Simulation summary

According to r2SCAN, an O atom (bonded to 2 Ga and 1 Zn; to 2 Ga and 2 Zn without the defect; 2.81 Å from the defect) at an O vacancy holding one H (charge +1; as H on metal; the missing O was bonded to 1 Ga and 2 Zn; nearest metals Zn at 1.7 Å, Zn at 2.0 Å, Ga at 2.9 Å, Ga at 3.0 Å and Ga at 3.4 Å) in amorphous Ga-Zn-O with Ga:Zn = 1:1 (remark: not checked against measurements; a learned potential made the glass; without the cell's charged background, about 0.2 eV higher per unit of positive charge; with the core hole its sign may differ) has an initial-state O 1s core-level binding energy shift relative to the O average in the defect-free film of 0.20 eV and an O 1s BE shift (initial state only, same atom, defective minus pristine) of 0.10 eV.
According to r2SCAN, an O atom (neighbours Ga at 1.87 Å (which has 4 O), Ga at 1.91 Å (4 O), Ga at 1.92 Å (3 O); 3.22 Å from the defect) at an O vacancy (charge 0; the missing O was bonded to 3 Ga; nearest metals Ga at 1.4 Å, Ga at 1.7 Å, Ga at 2.5 Å, Ga at 3.3 Å and Ga at 3.4 Å) in Ga2O3 (amorphous) (remark: not checked against measurements; a learned potential made the glass; with the core hole its sign may differ) has an initial-state O 1s core-level binding energy shift relative to the O average in the defect-free film of 0.30 eV and an O 1s BE shift (initial state only, same atom, defective minus pristine) of -0.38 eV.
At the r2SCAN level, an O atom (bonded to 2 In and 1 Ga; 2.42 Å from the defect) at interstitial H (charge -1; as a hydroxyl; nearest metals In at 2.6 Å, In at 2.6 Å, In at 2.8 Å, In at 2.9 Å and In at 3.3 Å) in amorphous In-Ga-O with In:Ga = 2:1 (remark: not checked against measurements; a learned potential made the glass; metals trap two of the electrons, and in HSE06 such forms are almost never as stable as charge +1; without the cell's charged background, about 0.2 eV higher per unit of positive charge; with the core hole its sign may differ) shows an initial-state O 1s core-level binding energy shift relative to the O average in the defect-free film of -0.62 eV and an O 1s BE shift (initial state only, same atom, defective minus pristine) of 0.09 eV.
According to r2SCAN, an O atom (bonded to 3 Ga; 3.83 Å from the defect) at interstitial H (charge -1; as a hydroxyl; nearest metals Zn at 2.4 Å, Ga at 2.5 Å, In at 2.6 Å, Zn at 2.7 Å and Zn at 2.7 Å) in amorphous InGaZnO_x (In/Ga/Zn molar ratio 1/4/1) (remark: not checked against measurements; a learned potential made the glass; it may ionize in a larger cell; metals trap two of the electrons, and in HSE06 such forms are almost never as stable as charge +1; without the cell's charged background, about 0.2 eV higher per unit of positive charge; with the core hole its sign may differ) has an initial-state O 1s core-level binding energy shift relative to the O average in the defect-free film of 0.28 eV and an O 1s BE shift (initial state only, same atom, defective minus pristine) of 0.31 eV.
At the r2SCAN level, an O atom (bonded to 2 Ga and 1 Zn; 2.97 Å from the defect) at an O vacancy holding one H (charge +1; as H on metal; the missing O was bonded to 2 Ga and 1 Zn; nearest metals Ga at 1.7 Å, Ga at 1.7 Å, Zn at 2.6 Å, Ga at 3.5 Å and Zn at 3.5 Å) in amorphous InGaZnO_x (In/Ga/Zn molar ratio 2/3/1) (remark: not checked against measurements; a learned potential made the glass; includes a lasting rearrangement of the glass; without the cell's charged background, about 0.2 eV higher per unit of positive charge; with the core hole its sign may differ) shows an initial-state O 1s core-level binding energy shift relative to the O average in the defect-free film of 0.44 eV and an O 1s BE shift (initial state only, same atom, defective minus pristine) of -0.14 eV.